Li₂MnF₄ in Cmmm, -1% biaxial strain in the (001) plane by PBEsol => atomic volume 11 Å³/atom
Li₂TaNbO₆ in C2, -0.5% uniaxial strain along [010] by SevenNet-l3i5+D3(BJ) (machine-learned potential) => atomic volume 12 Å³/atom